dihafnium sulfide [P6_3/mmc, hexagonal], neutral S interstitial (S_i), S-rich case, periodic cell with 24 atoms by GGA-PBE -> defect formation energy -1.0 eV
rutile germania, (001) face, film 5.8 angstroms in thickness by GGA-PBE -> conduction band minimum below the vacuum level 5.8 eV
TaV2Nb3N6 (tantalum vanadium niobium nitride) [P-62m, hexagonal], (10-10) face, film 13.0 angstroms in thickness by PET-OMAD-S (machine-learned potential) -> surface energy 2.8 J m-2
Hg2SeS [P-4m2, tetragonal] by Stillinger-Weber (force field) -> volume per atom 27 Å³ per atom
HfGeTe4 [Cmc2_1, orthorhombic], (110) face, film 11.5 angstroms in thickness by PBE0@PBE -> calculated minimum direct band gap 1.682 eV
InGaAlP3 (indium gallium aluminum phosphide) [Cm, monoclinic], neutral Ga-site vacancy (VGa), cell size N_atoms = 36 by LDA (remark: doubtful: the moment doesn't fit the electron count, so bands are partly filled on this k-mesh) -> net magnetic moment of the simulation cell (spin only) 1.206 μB, max. atomic spin moment ms 0.141 μB
Al3InAs2Sb2 [Fmm2, orthorhombic] by GGA-PBE -> heat of formation -0.3 eV/atom
GaAl4As4P [I-4] by SevenNet-l3i5+D3(BJ) (machine-learned potential) -> volume per atom 22 Å³ per atom
CaMn2Ge2 (calcium manganese germanide) [I4/mmm, tetragonal] by r²SCAN -> total magnetic moment per atom 1.0 μB per atom
niobium metal, (001) face, film 16.5 angstroms in thickness by GGA-PBE -> work function φ 3.6 eV [lab value: work function = 4.02 eV (bcc, single crystal, (001) face)]
Pb2Si2Ge3C [Fmm2, orthorhombic] by optB88-vdW (remark: doubtful: it includes the strain energy of another functional's geometry) -> E_mix (ref. PbSiGe2 and PbSiC2, both P-4m2) 75.49 meV atom⁻¹
TaWMo2Si8 (tantalum tungsten molybdenum silicide) [Pmmm, orthorhombic] by MACE-MPA-0 (machine-learned potential) -> bulk modulus B0 249 GPa